Calculated properties

gas-phase dissociative ionization e⁻ + Zr(NMe2) → Zr + NMe2⁺ (rearranged) + 2 e⁻ by ωB97M-V//ωB97X-D3(BJ) (remark: not checked against measurements; a ground state's spin is unsure; an atom's spin-orbit lowering may be too small) → thermochemical threshold energy at 0 K 9.18 eV
gas-phase dissociative electron attachment e⁻ + SnCl2(OMe2) → SnCl(OMe2) + Cl⁻ by CCSD(T)//ωB97X-D3(BJ) (remark: not checked against measurements) → thermochemical threshold energy at 0 K 0.59 eV
the gas-phase ion-pair formation e⁻ + NiCl2(SMe2) → NiCl2⁻ + Me2S⁺ + e⁻ by CCSD(T)//ωB97X-D3(BJ) (remark: not checked against measurements) → thermochemical threshold energy at 0 K 6.72 eV
the gas-phase dissociative electron attachment e⁻ + Zr(GeH3)Cl3 → ZrCl3⁻ + GeH3 by CCSD(T)//ωB97X-D3(BJ) (remark: not checked against measurements; a ground state's spin is unsure) → thermochemical threshold energy at 0 K 0.91 eV
gas-phase dissociative ionization e⁻ + PGMEA → CH3CHOC(O)CH3⁺ + CH2OMe + 2 e⁻, parent molecule: 1-methoxy-2-propyl acetate by CCSD(T)//ωB97X-D3(BJ) → thermochemical threshold energy at 0 K 10.28 eV
gas-phase dissociative ionization e⁻ + Ru(NMe2) → Ru + NMe2⁺ (rearranged) + 2 e⁻ by CCSD(T)//ωB97X-D3(BJ) (remark: not checked against measurements; an atom's spin-orbit lowering may be too small) → thermochemical threshold energy at 0 K 8.03 eV
polar dissociation of an isolated HfCl4(AsH3) molecule to HfCl3(AsH3)⁺ and Cl⁻ by electron impact by CCSD(T)//ωB97X-D3(BJ) (remark: not checked against measurements) → thermochemical threshold energy at 0 K 7.69 eV
gas-phase dissociative ionization e⁻ + PtMe2(PMe3) → PtMe2⁺ + PMe3 + 2 e⁻ by ωB97M-V//ωB97X-D3(BJ) (remark: not checked against measurements) → thermochemical threshold energy at 0 K 10.04 eV
gas-phase negative ion formation via e⁻ + SeH(NiPr2) → Se(NiPr2)⁻ + H by PBE0-D3(BJ)//ωB97X-D3(BJ) (remark: not checked against measurements) → thermochemical threshold energy at 0 K 1.29 eV
gas-phase dissociative electron attachment e⁻ + YEt2(OH) → YEt2 + OH⁻ by PBE0-D3(BJ)//ωB97X-D3(BJ) (remark: not checked against measurements) → thermochemical threshold energy at 0 K 3.76 eV
EI fragmentation (SiCl3)2O + e⁻ → [SiCl3]⁺ + SiCl3O + 2e⁻ (gas phase), parent molecule: hexachlorodisiloxane by CCSD(T)//ωB97X-D3(BJ) (remark: not checked against measurements) → thermochemical threshold energy at 0 K 13.86 eV
the gas-phase dissociative electron attachment e⁻ + MoCpMe2 → MoMe2⁻ + Cp by CCSD(T)//ωB97X-D3(BJ) (remark: not checked against measurements; a ground state's spin is unsure) → thermochemical threshold energy at 0 K 2.82 eV
gas-phase dissociative electron attachment e⁻ + MnCp(CO)2(OH2) → Mn(CO)2(OH2) + Cp⁻ by PBE0-D3(BJ)//ωB97X-D3(BJ) (remark: not checked against measurements; the double hybrid and the other functionals disagree) → thermochemical threshold energy at 0 K 1.81 eV
the gas-phase dissociative ionization e⁻ + HfF4(OH2) → HfF4 + H2O⁺ + 2 e⁻ by CCSD(T)//ωB97X-D3(BJ) (remark: not checked against measurements) → thermochemical threshold energy at 0 K 13.29 eV
gas-phase dissociative ionization of LaCl3(py) forming pyridine⁺ and neutral LaCl3 plus 2 e⁻, py: pyridine by ωB97M-V//ωB97X-D3(BJ) (remark: not checked against measurements) → thermochemical threshold energy at 0 K 10.50 eV
gas-phase ion-pair formation e⁻ + ScCp2H → ScCpH⁺ + Cp⁻ + e⁻ by ωB97M-V//ωB97X-D3(BJ) (remark: not checked against measurements) → thermochemical threshold energy at 0 K 8.48 eV
gas-phase dissociative electron attachment e⁻ + BMe2(tBu) → BMe2⁻ + tBu by ωB97M-V//ωB97X-D3(BJ) (remark: not checked against measurements) → thermochemical threshold energy at 0 K 3.97 eV
the gas-phase dissociative ionization e⁻ + ReO(NMe2) → ReO + NMe2⁺ (rearranged) + 2 e⁻ by B2GP-PLYP-D3(BJ)//ωB97X-D3(BJ) (remark: not checked against measurements; a ground state's spin is unsure; lacks the spin-orbit correction) → thermochemical threshold energy at 0 K 9.84 eV
gas-phase ion-pair formation e⁻ + MnCp(CO)2(CNMe) → MnCp(CO)2⁺ + CNMe⁻ (as loosely held pieces) + e⁻, CNMe: methyl isocyanide by ωB97M-V//ωB97X-D3(BJ) (remark: not checked against measurements; far from the other functionals; the double hybrid and the other functionals disagree; a ground state's spin is unsure) → thermochemical threshold energy at 0 K 8.58 eV
the gas-phase dissociative electron attachment e⁻ + LaCp2H → LaCp2⁻ + H by ωB97M-V//ωB97X-D3(BJ) (remark: not checked against measurements; a ground state's spin is unsure; spin-contaminated) → thermochemical threshold energy at 0 K 2.63 eV
gas-phase dissociative electron attachment e⁻ + CrCp(NH2) → CrCp⁻ + NH2 by CCSD(T)//ωB97X-D3(BJ) (remark: not checked against measurements) → thermochemical threshold energy at 0 K 2.99 eV
gas-phase ion-pair formation e⁻ + Te(NH2)(OtBu) → Te(NH2)⁻ + OtBu⁺ (rearranged) + e⁻ by PBE0-D3(BJ)//ωB97X-D3(BJ) (remark: not checked against measurements) → thermochemical threshold energy at 0 K 6.66 eV
gas-phase negative ion formation via e⁻ + Nb(SiH3)F4 → Nb(SiH3)F3⁻ + F by CCSD(T)//ωB97X-D3(BJ) (remark: not checked against measurements) → thermochemical threshold energy at 0 K 3.53 eV
gas-phase dissociative ionization e⁻ + TeMe(NiPr2) → TeMe + NiPr2⁺ (rearranged) + 2 e⁻ by B2GP-PLYP-D3(BJ)//ωB97X-D3(BJ) (remark: not checked against measurements) → thermochemical threshold energy at 0 K 6.31 eV
gas-phase reaction Nb(tBu)Cl4 + e⁻ → tBu⁺ + NbCl4 + 2 e⁻ by PBE0-D3(BJ)//ωB97X-D3(BJ) (remark: not checked against measurements) → thermochemical threshold energy at 0 K 7.85 eV
the gas-phase dissociative electron attachment e⁻ + CoCp(C2Me2) → Co(C2Me2) + Cp⁻, C2Me2: 2-butyne by B2GP-PLYP-D3(BJ)//ωB97X-D3(BJ) (remark: not checked against measurements; a ground state's spin is unsure; spin-contaminated) → thermochemical threshold energy at 0 K 1.98 eV
the gas-phase ion-pair formation e⁻ + As(NH2)(OtBu)2 → As(NH2)(OtBu)⁺ + OtBu⁻ + e⁻ by ωB97M-V//ωB97X-D3(BJ) (remark: not checked against measurements) → thermochemical threshold energy at 0 K 7.79 eV
the gas-phase ion-pair formation e⁻ + SeH(hmds) → Se(hmds)⁺ + H⁻ + e⁻, hmds: bis(trimethylsilyl)amido by PBE0-D3(BJ)//ωB97X-D3(BJ) (remark: not checked against measurements; a ground state's spin is unsure) → thermochemical threshold energy at 0 K 9.43 eV
gas-phase ion-pair formation e⁻ + FeCpMe(CO)2 → FeCpMe(CO)⁻ + CO⁺ + e⁻ by r²SCAN-D4//ωB97X-D3(BJ) (remark: not checked against measurements; the double hybrid and the other functionals disagree) → thermochemical threshold energy at 0 K 14.41 eV
gas-phase dissociative ionization e⁻ + Pt(C2Me2)(CO)2 → Pt(CO)2⁺ + MeC≡CMe + 2 e⁻, C2Me2: 2-butyne by r²SCAN-D4//ωB97X-D3(BJ) (remark: not checked against measurements) → thermochemical threshold energy at 0 K 10.76 eV
gas-phase ion-pair formation e⁻ + Sn(iPr)(NMe2)3 → Sn(iPr)(NMe2)2⁻ + NMe2⁺ (rearranged) + e⁻ by PBE0-D3(BJ)//ωB97X-D3(BJ) (remark: not checked against measurements) → thermochemical threshold energy at 0 K 6.34 eV
the gas-phase ion-pair formation e⁻ + Co(CO)(NO)(thf) → Co(CO)(NO)⁻ + THF⁺ + e⁻, thf: tetrahydrofuran by r²SCAN-D4//ωB97X-D3(BJ) (remark: not checked against measurements) → thermochemical threshold energy at 0 K 8.58 eV